{"compound": "Ge0.19Si0.2As0.15Te0.46 glass", "method": "r2SCAN with HSE06's shift", "remark": "a learned potential made the glass", "refractive index at 1550 nm": 3.957}
{"compound": "Ga0.12As0.37Te0.281Se0.229 glass", "method": "a learned potential", "ρ_mass [g/cm3]": 4.928, "atom density [atoms/nm³]": 32.975, "mean number of nearest neighbours per atom": 2.722}
{"compound": "Si0.56B0.32Mg0.12O1.72 glass", "method": "r2SCAN meta-GGA", "remark": "a learned potential made the glass", "static relative permittivity ε_r": 4.638}
{"compound": "SiZrOxNy glass (Si:Zr = 78:22, O:N = 79:21)", "method": "r2SCAN+rVV10", "remark": "a learned potential made the glass", "ion-clamped dielectric constant": 3.10, "total static dielectric constant": 7.85}
{"compound": "Hf0.6Ta0.29Al0.11O2.09 glass", "method": "r2SCAN+rVV10", "remark": "a learned potential made the glass", "mean Born effective charge (BEC) on aluminum atoms [e]": 3.11, "mean Born effective charge (BEC) on hafnium atoms [e]": 5.11, "mean Born effective charge (BEC) on oxygen atoms [e]": -2.43, "mean Born effective charge (BEC) on tantalum atoms [e]": 5.73}
{"compound": "non-crystalline Co0.55Fe0.21Zr0.14B0.1", "method": "r2SCAN meta-GGA", "remark": "a learned potential made the glass; this method failed its lab check", "phonon thermal conductivity at 300 K [W/(m K)]": 0.80}
{"compound": "amorphous W75Hf11Ni8Si6", "method": "r2SCAN meta-GGA", "remark": "a learned potential made the glass; some cells are partly ordered", "c_v (harmonic, 500 K) [J/g·K]": 0.149, "c_v (harmonic, 600 K) [J/g·K]": 0.150}
{"compound": "La0.51Ti0.49O1.745 glass", "method": "r2SCAN+rVV10", "remark": "a learned potential made the glass", "c_v (harmonic, 500 K) [J/g·K]": 0.506, "c_v (harmonic, 600 K) [J/g·K]": 0.521}